First-principles data

a-SiO2 (4.1 OH/nm²), C atom (in C4H10OSi; bonded to 2 H and 2 C) of the adsorbed product of the step O-H* + O-Si(nPr)(OMe)2* → (O)2Si(nPr)(OMe)* + MeOH (earlier: Si(nPr)(OMe)3 binds at O-H and loses OMe as MeOH), adsorbed at an areal density of 0.69/nm² | PBEsol ΔSCF on r2SCAN+rVV10 geometries (remark: its lab check passed, but had no case like this; one small patch, and a learned potential made the glass; the surface is metastable, as it has a lower form; the product may have lower forms) | C 1s core-level binding energy (CLBE, from the surface's pre-adsorption vacuum level, aligned to one measured peak) 290.84 eV
hydroxylated monoclinic HfO2(-111) surface (2.3 terminal OH/nm², 2.3 bridging OH/nm²), C atom (in C4H12HfN2; bonded to 3 H and N; one of 4 alike) of the adsorbed product of the step O-H* + O-Hf(NMe2)3* → (O)2Hf(NMe2)2* + HNMe2 (earlier: Hf(NMe2)4 binds at O-H and loses NMe2 as HNMe2), adsorbed at an areal density of 0.76/nm² | HSE06 ΔSCF on r2SCAN+rVV10 geometries (remark: its lab check passed, but had no case like this; the product may have lower forms) | C 1s core-level binding energy (CLBE, from the surface's pre-adsorption vacuum level, aligned to one measured peak) 290.48 eV
Ir(111) with one fcc-bound O atom per four top-layer Ir atoms (2×2 periodicity), C atom (bonded to 3 H and N; C-N 1.45 Å; one of 2 alike) of intact adsorbed Ta(NMe2)5, adsorbed at an areal density of 0.98/nm² | RPBE ΔSCF on r2SCAN+rVV10 geometries (remark: its lab check passed, but had no case like this; at best metastable, as a reacted form is lower) | EB(C 1s) (EF = 0, calibrated to one experimental line) 284.85 eV
gaseous bis(cyclopentadienyl)dimethylhafnium (HfCp2Me2), C atom (bonded to 3 H and Hf; one of 2 alike), free gas-phase molecule | RPBE ΔSCF on r2SCAN+rVV10 geometries (remark: its lab check passed, but lacked some of these elements) | C 1s BE (vs. E_vac, one-point calibration to experiment) 288.41 eV | XPS chemical shift of C 1s vs. C bonded to 4 H in CH4(g) -2.43 eV
clean Mo(110), C atom (in CO; bonded to O, and to 3 Mo of the surface) of the adsorbed product of the step Mo(CO)6 → Mo(CO)5* + CO*, adsorbed at an areal density of 0.89/nm² | PBEsol ΔSCF on r2SCAN+rVV10 geometries (remark: its lab check passed, but had no case like this; the product may have lower forms) | EB(C 1s) (EF = 0, calibrated to one experimental line) 284.73 eV
bare Si(100), with buckled dimers (p(2×2)), C atom (bonded to 3 H and C; one of 2 alike) of intact adsorbed HNEt2, coverage 0.85 per nm² | r2SCAN ΔSCF on r2SCAN+rVV10 geometries | C 1s core-level binding energy (CLBE, from the surface's pre-adsorption vacuum level, aligned to one measured peak) 290.66 eV
hydroxylated (0001) surface of α-Al2O3 with a bridging OH density of 15.3 nm⁻², C atom (in C10H14IrO4; bonded to O and 2 C; C-O 1.25 Å, C-C 1.42 to 1.51 Å; one of 2 alike) of the adsorbed product of the step O-H* + Ir(acac)3 → O-Ir(acac)2* + Hacac, adsorbed at an areal density of 0.73/nm² | r2SCAN ΔSCF on r2SCAN+rVV10 geometries (remark: its lab check passed, but had no case like this; the product may have lower forms) | C 1s core-level binding energy (CLBE, from the surface's pre-adsorption vacuum level, aligned to one measured peak) 290.48 eV
clean Ru(0001), C atom (in C13H17HfO; bonded to 3 H and C; C-C 1.49 Å) of reacted Hf(MeCp)2Me(OMe) (split into C13H17HfO (on Ru) and CH3 (on Ru)), adsorbed at an areal density of 0.63/nm² | PBEsol ΔSCF on r2SCAN+rVV10 geometries (remark: its lab check passed, but had no case like this; other products may be lower) | EB(C 1s) (EF = 0, calibrated to one experimental line) 284.82 eV